Computed values

* LaRu [P63/mmc], neutral C interstitial, 32-atom cell: HSE (remark: doubtful) average DOS within approximately ±0.4 eV of the Fermi level 0.417 states/eV per atom
* ordered Si<sub>2.5</sub>Sn<sub>1.5</sub>C [Cm], Sn<sub>Si</sub><sup>×</sup> (next to 3 Si and 1 Sn), 30-atom supercell: HSE average DOS within approximately ±0.4 eV of the Fermi level 0.139 states/eV per atom
* SnGeSe<sub>3</sub> [P2<sub>1</sub>/c], sheet, thickness of 2 layers: HISS VBM depth below vacuum 5.78 eV
* A15 Mo<sub>3</sub>Si: LDA+SOC average DOS within approximately ±0.4 eV of the Fermi level 0.497 states/eV per atom
* Zr<sub>2</sub>NiIr<sub>3</sub> [R-3m]: PET-OMat-S (machine-learned potential) B<sub>0</sub> 218 GPa
* Ta<sub>2</sub>V<sub>3</sub>Sn [P6<sub>3</sub>/mmc]: HSE average DOS within approximately ±0.4 eV of the Fermi level 0.786 states/eV per atom
* Pd<sub>14</sub>BiPbAs<sub>4</sub> [Cmmm]: MACE-MPA-0 (machine-learned potential) B<sub>0</sub> 116 GPa
* Pt<sub>5</sub>Ge<sub>2</sub>(100) slab [C2/c], 10.7 Å thick: HISS E<sub>vac</sub> − E<sub>F</sub> 5.09 eV